{"compound": "SiHN(C(CH3)(NCH3))(CH3) adsorbed on Sc/Si-terminated ScSi(010) (axes c < a < b)", "method": "rev-vdW-DF2", "remark": "the program warned about an electronic state", "d_min(N–Sc), adsorbate N to surface Sc [Å]": 2.26, "shortest Si-Si bond length at the adsorbate/surface interface [Å]": 2.34, "d_min(Si–Sc), adsorbate Si to surface Sc [Å]": 2.82, "d_min(H–Sc), adsorbate H to surface Sc [Å]": 2.05, "longest C–N bond in the adsorbed species [Å]": 1.48, "carbon–carbon bond length in the adsorbate [Å]": 1.50}
{"compound": "CH3NH2 adsorbate on the Al/Sc-terminated Al3Sc(111) facet", "method": "rev-vdW-DF2", "d_min(N–Sc), adsorbate N to surface Sc [Å]": 2.36, "intramolecular C–H bond length of the adsorbed species [Å]": 1.10, "intramolecular C–N bond length of the adsorbed species [Å]": 1.48, "intramolecular N–H bond length of the adsorbed species [Å]": 1.03}